Relaxed structures from a DFT study of the reaction O-H* + O-HfCl3* → (O)2HfCl2* + HCl (later ligand exchange; following O-H* + HfCl4 → O-HfCl3* + HCl; the grafted Hf is bonded to one O and one OH of the surface) on amorphous HfO2 with 6.7 OH per nm²

They can include metastable forms and reference structures, such as a clean host or a free molecule. Learned potentials proposed many of the starting structures, and made any amorphous part.

A slab (Cl2H12Hf29O63), relaxed in r2SCAN+rVV10 with the first 49 atoms held:
106
Lattice="11.0452 0 0 -0.3012 10.8186 0 0 0 27.5" pbc="T T F"
H 3.936 6.808 6
O 4.147 7.473 6.655
H 0.503 1.544 7.021
H 2.618 3.776 7.005
O 1.034 0.885 7.479
O 1.971 3.436 7.627
H 6.892 8.544 7.691
O 1.544 9.102 7.869
O 9.528 8.735 8.066
Hf 3.057 7.979 8.209
H 4.377 10.627 8.22
O 2.018 6.307 8.3
O 4.565 9.685 8.312
O 6.901 8.257 8.61
Hf -0.088 9.996 8.559
O 10.165 4.413 8.75
Hf 2.333 1.742 8.914
O 4.261 1.958 8.916
Hf 1.026 4.792 8.981
H 6.879 6.044 8.958
O 9.872 0.572 9.287
O 6.962 5.309 9.578
O 7.571 2.533 9.751
Hf 8.725 8.243 9.782
O 1.72 0.124 9.932
Hf 5.617 9.168 10.042
O 1.548 3.061 10.13
Hf 8.717 4.309 10.109
O 3.958 7.954 10.117
Hf 5.618 2.347 10.356
O 9.403 6.454 10.389
O 10.53 9.066 10.431
O 5.564 0.263 10.567
Hf 8.797 1.012 10.78
O 7.66 9.826 10.836
O 0.983 5.385 10.872
O 5.046 4.194 10.951
O 6.887 7.56 10.973
O 9.74 2.813 11.215
Hf 6.206 5.764 11.69
O 1.466 8.172 11.661
Hf 0.733 10.249 11.7
Hf -0.152 6.857 11.828
Hf 0.517 3.438 11.92
O 7.726 4.499 11.956
O 4.279 2.079 12.061
O 6.846 1.814 12.203
Hf 3.387 7.977 12.179
O 5.192 9.052 12.168
O 9.946 0.161 12.268
O 0.97 1.471 12.335
O 4.178 6.114 12.332
Hf 5.16 0.304 12.637
O 10.298 5.031 12.597
O 2.797 10.165 12.555
Hf 7.397 8.695 12.745
Hf 4.017 4.014 12.765
O 9.407 8.097 12.785
O 2.087 3.815 13.147
O 6.759 6.87 13.472
O 6.701 10.453 13.488
Hf 7.472 3.131 13.618
O 5.757 4.237 13.63
O 0.453 9.901 13.72
O 0.406 6.868 13.899
Hf 10.792 1.061 13.989
O 8.865 1.742 14.257
O -0.07 3.156 14.257
O 3.106 8.091 14.26
O 4.434 0.148 14.527
Hf 10.234 5.173 14.582
Hf 10.18 8.587 14.747
O 8.261 4.748 14.779
Hf 2.246 10.087 14.762
H 5.774 4.904 14.928
O 7.952 8.755 14.856
O 3.207 5.088 14.958
Hf 7.929 0.139 15.132
O 1.583 1.202 15.063
O 6.566 1.862 15.101
Hf 1.852 3.317 15.16
O 3.879 2.78 15.378
Hf 7.404 6.706 15.384
Hf 2.002 6.778 15.398
H 4.889 8.035 15.405
O 9.639 10.519 15.38
O 9.453 6.842 15.58
O 0.77 5.082 15.822
O 1.019 8.595 15.826
O 5.871 5.306 15.871
Hf 4.959 1.257 16.126
O 5.587 7.979 16.086
H 6.013 9.712 16.708
O 3.178 10.561 16.696
O 6.255 10.66 16.679
Hf 4.181 4.509 16.778
O 3.261 6.656 16.997
O 2.308 3.614 17.263
H 2.732 10.409 17.535
O 5.068 2.723 17.637
H 1.635 4.164 17.678
Hf 4.92 7.203 17.944
Cl 7.497 7.172 17.983
H 5.55 2.898 18.45
O 4.949 5.364 18.435
Cl 4.28 8.75 19.606

A slab (Cl2H12Hf29O63), relaxed in r2SCAN+rVV10 with the first 49 atoms held:
106
Lattice="11.0452 0 0 -0.3012 10.8186 0 0 0 27.5" pbc="T T F"
H 3.936 6.808 6
O 4.147 7.473 6.655
H 0.503 1.544 7.021
H 2.618 3.776 7.005
O 1.034 0.885 7.479
O 1.971 3.436 7.627
H 6.892 8.544 7.691
O 1.544 9.102 7.869
O 9.528 8.735 8.066
Hf 3.057 7.979 8.209
H 4.377 10.627 8.22
O 2.018 6.307 8.3
O 4.565 9.685 8.312
O 6.901 8.257 8.61
Hf -0.088 9.996 8.559
O 10.165 4.413 8.75
Hf 2.333 1.742 8.914
O 4.261 1.958 8.916
Hf 1.026 4.792 8.981
H 6.879 6.044 8.958
O 9.872 0.572 9.287
O 6.962 5.309 9.578
O 7.571 2.533 9.751
Hf 8.725 8.243 9.782
O 1.72 0.124 9.932
Hf 5.617 9.168 10.042
O 1.548 3.061 10.13
Hf 8.717 4.309 10.109
O 3.958 7.954 10.117
Hf 5.618 2.347 10.356
O 9.403 6.454 10.389
O 10.53 9.066 10.431
O 5.564 0.263 10.567
Hf 8.797 1.012 10.78
O 7.66 9.826 10.836
O 0.983 5.385 10.872
O 5.046 4.194 10.951
O 6.887 7.56 10.973
O 9.74 2.813 11.215
Hf 6.206 5.764 11.69
O 1.466 8.172 11.661
Hf 0.733 10.249 11.7
Hf -0.152 6.857 11.828
Hf 0.517 3.438 11.92
O 7.726 4.499 11.956
O 4.279 2.079 12.061
O 6.846 1.814 12.203
Hf 3.387 7.977 12.179
O 5.192 9.052 12.168
O 9.955 0.168 12.263
O 0.981 1.478 12.339
O 4.171 6.114 12.329
O 2.796 10.18 12.549
Hf 5.155 0.3 12.637
O 10.291 5.036 12.585
Hf 4.024 4.001 12.766
O 9.404 8.099 12.806
Hf 7.379 8.684 12.756
O 2.084 3.887 13.161
O 6.749 6.872 13.463
O 6.691 10.451 13.503
Hf 7.471 3.124 13.606
O 5.775 4.258 13.596
O 0.448 9.908 13.729
O 0.409 6.861 13.9
Hf 10.781 1.061 13.987
O -0.076 3.15 14.215
O 3.023 8.119 14.245
O 8.851 1.724 14.278
O 4.429 0.161 14.53
Hf 10.243 5.144 14.568
O 8.286 4.707 14.814
Hf 10.162 8.602 14.758
Hf 2.25 10.093 14.762
H 5.729 4.963 14.87
O 7.907 8.735 14.877
O 3.199 5.222 15.017
O 1.564 1.228 15.068
O 6.54 1.868 15.059
Hf 7.897 0.135 15.158
Hf 1.859 3.326 15.157
O 3.894 2.882 15.251
Hf 7.483 6.648 15.379
Hf 1.925 6.807 15.364
O 9.609 10.513 15.384
O 9.511 6.827 15.593
O 0.752 5.039 15.812
O 5.825 5.399 15.79
O 0.989 8.626 15.854
Hf 4.909 1.364 16.081
O 3.129 10.694 16.696
O 6.552 0.012 16.769
Hf 4.178 4.702 16.797
O 2.368 3.592 17.236
O 2.94 6.479 17.178
O 7.069 7.298 17.235
H 6.074 10.041 17.299
H 2.612 10.642 17.504
O 5.054 2.856 17.568
H 1.685 4.135 17.646
H 3.041 7.01 17.974
H 5.535 2.966 18.392
O 5.044 5.458 18.472
Hf 6.17 6.922 18.851
Cl 4.765 8.819 19.214
Cl 7.698 6.377 20.559

A slab (Cl2H12Hf29O63), relaxed in r2SCAN+rVV10 with the first 49 atoms held:
106
Lattice="11.0452 0 0 -0.3012 10.8186 0 0 0 27.5" pbc="T T F"
H 3.936 6.808 6
O 4.146 7.474 6.655
H 0.503 1.544 7.021
H 2.618 3.776 7.006
O 1.034 0.885 7.479
O 1.971 3.436 7.627
H 6.892 8.544 7.691
O 1.544 9.102 7.87
O 9.528 8.735 8.066
Hf 3.057 7.979 8.209
H 4.377 10.627 8.22
O 2.018 6.307 8.3
O 4.565 9.685 8.312
O 6.901 8.256 8.61
Hf -0.088 9.996 8.558
O 10.165 4.413 8.75
Hf 2.333 1.742 8.914
O 4.261 1.958 8.916
Hf 1.026 4.792 8.981
H 6.879 6.044 8.958
O 9.872 0.572 9.287
O 6.962 5.309 9.578
O 7.57 2.533 9.751
Hf 8.725 8.243 9.782
O 1.72 0.124 9.932
Hf 5.617 9.168 10.042
O 1.548 3.061 10.13
Hf 8.717 4.309 10.109
O 3.958 7.954 10.117
Hf 5.618 2.347 10.356
O 9.403 6.454 10.39
O 10.53 9.066 10.431
O 5.564 0.263 10.567
Hf 8.797 1.012 10.78
O 7.66 9.826 10.836
O 0.983 5.385 10.872
O 5.046 4.194 10.951
O 6.887 7.56 10.973
O 9.74 2.813 11.216
Hf 6.206 5.764 11.69
O 1.466 8.172 11.661
Hf 0.732 10.249 11.7
Hf -0.152 6.857 11.828
Hf 0.517 3.438 11.92
O 7.726 4.499 11.956
O 4.279 2.08 12.061
O 6.846 1.814 12.203
Hf 3.387 7.977 12.179
O 5.192 9.052 12.168
O 9.938 0.19 12.266
O 4.179 6.116 12.348
O 0.974 1.5 12.351
O 2.762 10.186 12.547
Hf 5.199 0.311 12.648
O 10.302 5.036 12.61
Hf 7.396 8.684 12.741
Hf 4.044 3.983 12.763
O 9.405 8.099 12.762
O 2.102 3.949 13.239
O 6.783 6.843 13.436
O 6.724 10.452 13.464
Hf 7.409 3.147 13.638
O 5.721 4.246 13.697
O 0.4 9.912 13.7
O 0.397 6.874 13.922
Hf 10.743 1.073 13.992
O 3 8.084 14.217
O 8.819 1.745 14.317
O -0.078 3.152 14.265
O 4.15 10.772 14.531
Hf 10.22 5.156 14.596
Hf 10.121 8.589 14.737
Hf 2.182 10.074 14.723
O 8.246 4.71 14.804
O 7.947 8.76 14.832
O 6.453 1.778 14.979
O 1.538 1.204 15.069
H 4.81 7.982 15.1
Hf 7.904 0.106 15.151
O 3.878 2.738 15.231
Hf 1.835 3.292 15.205
O 3.286 5.303 15.308
Hf 7.357 6.646 15.358
Hf 1.912 6.827 15.415
O 9.613 10.527 15.387
O 9.425 6.825 15.555
O 0.769 5.065 15.839
O 5.511 7.939 15.773
O 0.924 8.655 15.815
Hf 4.895 1.169 16.051
O 6.034 5.542 16.454
Hf 4.438 4.34 16.655
O 3.012 10.631 16.7
O 6.6 0.014 16.792
O 3.044 7.608 17.043
O 2.46 3.414 17.215
H 2.799 8.527 17.229
H 2.69 0.042 17.398
H 6.221 10.093 17.415
O 5.202 2.576 17.594
Hf 5.026 7.157 17.629
H 1.963 3.957 17.836
Cl 7.548 7.588 17.889
O 4.168 5.512 18.205
H 5.804 2.564 18.34
Cl 4.816 8.952 19.24

A slab (Cl2H12Hf29O63), relaxed in r2SCAN+rVV10 with the first 49 atoms held:
106
Lattice="11.0452 0 0 -0.3012 10.8186 0 0 0 27.5" pbc="T T F"
H 3.936 6.808 6
O 4.147 7.473 6.655
H 0.503 1.544 7.021
H 2.618 3.776 7.005
O 1.034 0.885 7.479
O 1.971 3.436 7.627
H 6.892 8.544 7.691
O 1.544 9.102 7.869
O 9.528 8.735 8.066
Hf 3.057 7.979 8.209
H 4.377 10.627 8.22
O 2.018 6.307 8.3
O 4.565 9.685 8.312
O 6.901 8.257 8.61
Hf -0.088 9.996 8.559
O 10.165 4.413 8.75
Hf 2.333 1.742 8.914
O 4.261 1.958 8.916
Hf 1.026 4.792 8.981
H 6.879 6.044 8.958
O 9.872 0.572 9.287
O 6.962 5.309 9.578
O 7.571 2.533 9.751
Hf 8.725 8.243 9.782
O 1.72 0.124 9.932
Hf 5.617 9.168 10.042
O 1.548 3.061 10.13
Hf 8.717 4.309 10.109
O 3.958 7.954 10.117
Hf 5.618 2.347 10.356
O 9.403 6.454 10.389
O 10.53 9.066 10.431
O 5.564 0.263 10.567
Hf 8.797 1.012 10.78
O 7.66 9.826 10.836
O 0.983 5.385 10.872
O 5.046 4.194 10.951
O 6.887 7.56 10.973
O 9.74 2.813 11.215
Hf 6.206 5.764 11.69
O 1.466 8.172 11.661
Hf 0.733 10.249 11.7
Hf -0.152 6.857 11.828
Hf 0.517 3.438 11.92
O 7.726 4.499 11.956
O 4.279 2.079 12.061
O 6.846 1.814 12.203
Hf 3.387 7.977 12.179
O 5.192 9.052 12.168
O 9.957 0.199 12.256
O 0.99 1.505 12.347
O 4.178 6.111 12.349
O 2.782 10.169 12.545
Hf 5.181 0.3 12.645
O 10.304 5.032 12.594
Hf 4.023 3.981 12.728
O 9.383 8.109 12.758
Hf 7.382 8.681 12.752
O 2.103 3.954 13.239
O 6.759 6.843 13.46
O 6.712 10.456 13.475
Hf 7.461 3.12 13.617
O 5.731 4.225 13.629
O 0.415 9.932 13.7
O 0.361 6.891 13.919
Hf 10.779 1.08 13.995
O 3.018 8.079 14.246
O 8.844 1.743 14.289
O -0.065 3.168 14.264
O 4.435 0.052 14.522
Hf 10.23 5.183 14.584
Hf 10.123 8.596 14.731
O 8.265 4.727 14.754
Hf 2.193 10.081 14.757
O 7.908 8.753 14.862
O 6.491 1.815 15.012
H 5.841 4.745 15.02
Hf 7.911 0.122 15.15
O 1.56 1.226 15.074
H 4.774 7.863 15.147
Hf 1.839 3.341 15.226
O 3.871 2.774 15.35
O 3.223 5.234 15.373
Hf 7.365 6.646 15.387
O 9.606 10.532 15.372
Hf 1.916 6.862 15.494
O 9.406 6.839 15.573
O 0.882 8.688 15.793
O 0.735 5.084 15.864
O 5.442 7.781 15.856
O 5.985 5.1 15.964
Hf 4.913 1.214 16.079
O 3.118 10.588 16.679
O 6.64 0.047 16.813
Hf 4.285 4.377 16.871
O 2.877 7.489 17.116
O 2.342 3.499 17.321
H 6.29 10.205 17.518
H 2.672 10.428 17.516
O 5.091 2.582 17.699
Hf 4.67 7.517 17.744
H 1.709 4.03 17.815
Cl 7.342 7.251 17.9
O 4.547 5.663 18.305
H 5.648 2.549 18.48
Cl 4.78 9.325 19.327
